Computed values

- Ti2Sb3Se2S2 (P-1): r²SCAN+D4 formation enthalpy -0.9 eV per atom
- Ca₃MnN₃ (P6₃/m, No. 176): r²SCAN formation enthalpy -1.0 eV per atom
- Y2Ti(AsF6)4F6 (P-1): r²SCAN formation enthalpy -2.9 eV per atom
- Ir6Pt2B8IBr2 (P-1): r²SCAN formation enthalpy -0.3 eV per atom
- KHf₅Ta₂N₈ (P6̄m2, No. 187): r²SCAN formation enthalpy -1.6 eV per atom
- Na₅Li(C₂O₄)₃ (P1, No. 1): r²SCAN+rVV10 formation enthalpy -1.7 eV per atom
- CsCu5O3 (P-3m1): r²SCAN+U+rVV10 formation enthalpy -0.7 eV per atom
- Cs3Ca2F7 (P4/mmm): r²SCAN+rVV10 formation enthalpy -3.6 eV per atom
- Hg₄Hf₅N₄ (R3̄m, No. 166): r²SCAN formation enthalpy -1.2 eV per atom
- MgPdSe (F4̄3m, No. 216): r²SCAN formation enthalpy -0.7 eV per atom
- Mg2As2O7 (P21/c): r²SCAN formation enthalpy -2.0 eV per atom
- BaPt₃P₂ (C2/m, No. 12): r²SCAN formation enthalpy -0.9 eV per atom
- MgIrIn (Fddd): r²SCAN+rVV10 formation enthalpy -0.3 eV per atom
- NaNdS2 (R-3m): r²SCAN formation enthalpy -2.1 eV per atom
- Ba₃Sr₃Ga₂N₆ (P6̄, No. 174): r²SCAN formation enthalpy -0.7 eV per atom
- Mn(AsF₆)₂ (P2₁, No. 4): r²SCAN+U+rVV10 formation enthalpy -2.4 eV per atom